Calculated properties

| crystal | symmetry | system | theory | remark | result |
|---|---|---|---|---|---|
| lanthanum–bismuth neutral-atom pair in isolation | - | head-on impact, CM-frame energies, lowest electronic state obtained | scalar-relativistic Hartree-Fock | not checked against measurements; lacks spin-orbit coupling, which matters here | minimum interatomic separation R_min in a collision at 1 eV 2.502 Å; minimum interatomic separation R_min in a collision at 3 eV 2.310 Å; minimum interatomic separation R_min in a collision at 10 eV 2.031 Å; minimum interatomic separation R_min in a collision at 30 eV 1.728 Å; minimum interatomic separation R_min in a collision at 100 eV 1.373 Å |
| Zr-doped wurtzite GaN with Zr on 12.5% of cation sites and charge-compensating vacancies on 4.17% of cation sites | - | no applied stress, one quasirandom Ga40Zr6N48 supercell, single-domain homogeneous reversal by way of the h-BN-type structure | r²SCAN+rVV10 | - | average anion displacement during polarization switching, measured against the cations 1.189 Å; path-averaged dynamical charge of the anion -2.97 e |
| wurtzite AlN | P63mc | Si on N's site, net spin 1 μB at charge 0 and 0 μB at charge -1 | HISS | - | mass-weighted structural difference ΔQ = (Σ mi ΔR_i²)^½ between charge states 0 and -1 1.33 amu^½ Å; peak atomic displacement for the 0/-1 charge-state pair 0.11 Å |
| gaseous YCp2(NEtMe) | - | - | PBE0-D3(BJ) | - | dipole moment 0.64 D; energy of the highest-lying occupied molecular orbital -5.48 eV; calculated HOMO–LUMO gap 4.28 eV; vibrational zero-point energy 727.9 kJ mol⁻¹; S°_298 535 J/(mol K); harmonic ν̃ of the most intense IR band 792 cm^-1 |
| CH3CHCHC(CH3)O* on Al-terminated θ-CuAl2(001) | - | - | r²SCAN+rVV10//rev-vdW-DF2 | the same calculation in rev-vdW-DF2 missed its lab check on binding energies | ΔG of adsorption at 200 °C and a pressure of 10 Pa, harmonic adsorbate model -1.20 eV; ΔG of adsorption at 300 °C and a pressure of 10 Pa, harmonic adsorbate model -0.89 eV; ΔG of adsorption at 400 °C and a pressure of 10 Pa, harmonic adsorbate model -0.60 eV |
| zinc-blende InP | F-43m | Se on P's site, charge +1, no free-carrier scattering, 1e20 defects/cm³ | PBEsol (partly with r²SCAN force constants) + T-matrix and Boltzmann transport | the same calculation in r2SCAN missed its lab check on dopants that give free carriers; the defect's scattering is probably a little low | average phonon-defect scattering rate at 0.5 THz due to force-constant changes only 0.0067 ns⁻¹; average phonon-defect scattering rate at 1 THz due to force-constant changes only 0.26 ns⁻¹; average phonon-defect scattering rate at 1.5 THz due to force-constant changes only 6.7 ns⁻¹; average phonon-defect scattering rate at 2 THz due to force-constant changes only 16 ns⁻¹; average phonon-defect scattering rate at 3 THz due to force-constant changes only 2.3 ns⁻¹ |
| decomposition of surface-bound BHOH to surface-bound BOH and hydrogen adatom on Mo(111) | - | - | harmonic transition-state theory on optB88-vdW//rev-vdW-DF2 | the same calculation in rev-vdW-DF2 missed its lab check on barriers | log10 of the forward rate constant in s⁻¹ at 200 °C 10.8; log10 of the forward rate constant in s⁻¹ at 300 °C 11.2; log10 of the forward rate constant in s⁻¹ at 400 °C 11.5; common logarithm of the rate constant of the back reaction in s⁻¹ per site, at 300 °C and unit coverages 10.1 |
| amorphous In-Ga-Zn oxide (In:Ga:Zn = 5:1:3) | - | O atom (neighbours Zn at 2.07 Å (which has 4 O), In at 2.13 Å (5 O), In at 2.17 Å (6 O), In at 2.18 Å (6 O)), defect-free, quenched sample 4, 1 eV broadening, energy scale calibrated to ZnO's measured peak | r²SCAN with a full core hole | not checked against measurements; a learned potential made the glass | O K-edge σ_abs at peak 1 of 3 0.92 Mb; O K-edge absorption cross section at the 2nd of 3 peaks 0.83 Mb; O K-edge absorption cross section at the 3rd of 3 peaks 0.71 Mb |
| H3PO4 + InCl2(NH2)(H2O) reaction leading to NH3 + P(O)(OH)2(OInCl2(H2O)) in an aqueous medium | - | solutes in molecular (undissociated) form, 1 M in pure water, implicit solvation only | DLPNO-CCSD(T)/CBS//B3LYP-D4 plus ωB97M-V/SMD solvation | checked against only a few measurements | ΔG at 25 °C 2.8 kJ mol⁻¹ |
| lone Co adatom on the Sn-alloyed Ru(0001) surface, with Sn in 25% of top-layer sites | - | - | r²SCAN+rVV10 | not checked against measurements; the slab's magnetism may be an artefact; the added element's arrangement is assumed | minimum activation energy for surface diffusion by hopping 0.729 eV |
| aqueous reaction of HF with SiF3-OB(OH)2 (a model cluster for borosilicate glass) that breaks the Si–O bond | - | associative pathway, 3 additional explicit waters, etchant concentration 1 mol/L | ωB97M-V/C-PCM//B3LYP-D4 | this method missed its lab check | activation free energy at 25 °C (largest rise from the reactants or any earlier minimum) 37.1 kJ mol⁻¹; common logarithm of the transition-state theory (TST) rate per bond per second in 1 molar etchant at 25 °C 6.3 |
| InGaZnO4 (IGZO) | P2/m | Fe_Ga, Ga and Zn ordered in rows, charge 0, spin 5/2, about Cs symmetry, nucleus: O with 1 Ga at 1.87 Å, 2 Zn at 1.98 Å and 1 Fe at 2.17 Å, 2.17 Å from the atom with the most spin | r²SCAN on HSE06 geometries | the sign means little, as η is near 1 | eQV_zz/h at the ¹⁷O nucleus -2.49 MHz |